Simulation summary

* initially clean buckled-dimer Si(100)-p(2×2) with 13.5 F atoms added per nm², one impact of a neutral 25 eV Xe atom, incident along the normal, aimed at a point 0.1 Å from the highest Si atom, on a line that passes 1.30 Å from F 0.8 Å above the top and 1.50 Å from F 0.6 Å above the top, slab at 0 K: r2SCAN molecular dynamics (remark: not checked against measurements; the slab is thin for this impact; one trajectory, not a mean) number of the slab's bonds left broken between the atoms that remain, after relaxing 3, number of bonds created between the surviving slab atoms after relaxation 8